First-principles data

## the reaction RuO(CH3)F3* + H* → RuOF3* + CH4* on Ru(0001)
harmonic transition-state theory on optB88-vdW//rev-vdW-DF2 results
remark: the same calculation in rev-vdW-DF2 missed its lab check on barriers; a much lower path may exist; the saddle is mainly another motion than the bond's breaking
log10(kf/s⁻¹) at 200 °C, per site at unit coverages: 0.7
log10(kf/s⁻¹) at 300 °C, per site at unit coverages: 3.0
log10(kf/s⁻¹) at 400 °C, per site at unit coverages: 4.5
log10 of the backward rate constant in site⁻¹ s⁻¹ at 300 °C and unit coverages: -0.9

## CH3CH2OH(a) + N(CH3)2(a) → HN(CH3)2(a) + CH3CH2O(a) on a Mo(110) surface
harmonic transition-state theory on optB88-vdW//rev-vdW-DF2 results
remark: the same calculation in rev-vdW-DF2 missed its lab check on barriers
log10(kf/s⁻¹) at 200 °C, per site at unit coverages: 8.2
log10(kf/s⁻¹) at 300 °C, per site at unit coverages: 8.9
log10(kf/s⁻¹) at 400 °C, per site at unit coverages: 9.5
log10 of the backward rate constant in site⁻¹ s⁻¹ at 300 °C and unit coverages: 1.6

## reaction Rh(C2H4)2(Cp)* → Rh(cyclo[CCHCHCHCH])(C2H4)2* + H* on Rh(211)
harmonic transition-state theory on optB88-vdW//rev-vdW-DF2 results
remark: the same calculation in rev-vdW-DF2 missed its lab check on barriers; the barrier may be far too high, as the path may not begin at the reactant's lowest pose; only an estimate, as no saddle converged
log10 of the forward rate constant in s⁻¹ at 200 °C: 9.6
log10 of the forward rate constant in s⁻¹ at 300 °C: 10.3
log10 of the forward rate constant in s⁻¹ at 400 °C: 10.9
log10 of the backward rate constant in site⁻¹ s⁻¹ at 300 °C and unit coverages: -2.5
reactive sticking coefficient at 300 °C (log10): 0.0

## the reaction Ir(CH3C(O)CC(CH3)O)(C2H4)2* → Ir(C2H4)2* + CH3C(O)CC(CH3)O* on Ir(111)
harmonic transition-state theory on optB88-vdW//rev-vdW-DF2 results
remark: the same calculation in rev-vdW-DF2 missed its lab check on barriers; no saddle, as the path falls straight to the products
log10 of the forward rate constant in s⁻¹ at 200 °C: 13.0
log10 of the forward rate constant in s⁻¹ at 300 °C: 13.1
log10 of the forward rate constant in s⁻¹ at 400 °C: 13.0
log10 of the backward rate constant in site⁻¹ s⁻¹ at 300 °C and unit coverages: 7.6

## the reaction Si2H6* → 2 SiH3* on Si-terminated MnP-type RhSi(011) (axes b < a < c)
harmonic transition-state theory on RPBE//rev-vdW-DF2 results
remark: the barrier may be far too high, as the path may not begin at the reactant's lowest pose; only an estimate, as no saddle converged
log10 of the forward rate constant in s⁻¹ at 200 °C: 8.5
log10 of the forward rate constant in s⁻¹ at 300 °C: 9.6
log10 of the forward rate constant in s⁻¹ at 400 °C: 10.3
log10 of the backward rate constant in site⁻¹ s⁻¹ at 300 °C and unit coverages: -2.1
reactive sticking coefficient at 300 °C (log10): -8.5

## CH3NH2* dissociation to CH3* + NH2* on Si-terminated TiSi2 (C54) (111)
harmonic transition-state theory on rev-vdW-DF2 results
remark: this method missed its lab check on barriers
log10 of the forward rate constant in s⁻¹ at 200 °C: -4.8
log10 of the forward rate constant in s⁻¹ at 300 °C: -1.5
log10 of the forward rate constant in s⁻¹ at 400 °C: 0.7
log10 of the backward rate constant in site⁻¹ s⁻¹ at 300 °C and unit coverages: -8.4
reactive sticking coefficient at 300 °C (log10): -11.7

## elementary step AlHI2* + * → AlHI* + I* on Cu(111)
harmonic transition-state theory on optB88-vdW//rev-vdW-DF2 results
remark: the same calculation in rev-vdW-DF2 missed its lab check on barriers
log10 of the forward rate constant in s⁻¹ at 200 °C: 11.8
log10 of the forward rate constant in s⁻¹ at 300 °C: 11.9
log10 of the forward rate constant in s⁻¹ at 400 °C: 12.0
reactive sticking coefficient at 300 °C (log10): 0.0

## reaction WH2Cp2* → WHCp2* + H* on W(110)
harmonic transition-state theory on optB88-vdW//rev-vdW-DF2 results
remark: the same calculation in rev-vdW-DF2 missed its lab check on barriers; the barrier may be far too high, as the path may not begin at the reactant's lowest pose; it probably has a faster way to split
log10 of the forward rate constant in s⁻¹ at 200 °C: 7.9
log10 of the forward rate constant in s⁻¹ at 300 °C: 8.9
log10 of the forward rate constant in s⁻¹ at 400 °C: 9.6
log10 of the backward rate constant in site⁻¹ s⁻¹ at 300 °C and unit coverages: 7.2
reactive sticking coefficient at 300 °C (log10): 0.0